Simulation summary

formula  symmetry  theory  enthalpy of formation [eV per atom]  measured
tetragonal Ir2PrP2  P4/nmm  DFT (r2SCAN)  -1.11  -
tetragonal Cd2Cs3Cl2F5  I4/mmm  DFT (PBEsol)  -2.25  -
ThOTe  P4/nmm  r2SCAN+rVV10  -2.93  -
rhombohedral Sn3ThN  R-3m  DFT (r2SCAN)  -0.67  -
orthorhombic PtMg2K  Cmcm  r2SCAN+rVV10  -0.33  -
monoclinic Mo2NaK3O8  C2/c  DFT (r2SCAN)  -2.27  -
B2 NbRu  Pm-3m  DFT (r2SCAN)  -0.21  -
monoclinic TlPtPd2Ra2  Cm  DFT (r2SCAN)  -0.51  -
orthorhombic ZnO2H2  P212121  DFT (r2SCAN)  -1.28  formation enthalpy -641.9 kJ/mol (single crystal, 298 K)
monoclinic Hg4SiSe6  Cc  r2SCAN+rVV10  -0.32  -
monoclinic CsNO2  Cm  r2SCAN+rVV10  -1.02  CsNO2 (Pm-3m): formation enthalpy -85 kcal/mol (298 K)
tetragonal Rh2YGe2  I4/mmm  DFT (r2SCAN)  -0.96  -
cubic Th4C3N  Pm-3m  DFT (r2SCAN)  -0.76  -
monoclinic Sn8Zr3O22  P21  DFT (r2SCAN)  -2.34  -
monoclinic Al3CoO6  Pc  DFT (r2SCAN)  -2.80  -
orthorhombic Sc2KF7  Cmmm  DFT (PBEsol)  -3.78  -
rhombohedral Al4Be7Co  R-3m  DFT (r2SCAN)  -0.13  -
orthorhombic MgCuLiCl4  Imma  r2SCAN+rVV10  -1.73  -
Ba2ZnTeO6  Fm-3m  DFT (r2SCAN)  -2.21  -
UCoSn  P-62m  DFT (r2SCAN)  -0.21  -
tetragonal Ag2BaSi2  I4/mmm  DFT (PBE)  -0.27  -
monoclinic CdAu5Pt  Cm  DFT (r2SCAN)  -0.10  -
rhombohedral V2Zn3O8  R-3m  DFT (r2SCAN)  -2.13  -
hexagonal ThRb2F6  P-62m  DFT (r2SCAN)  -3.89  -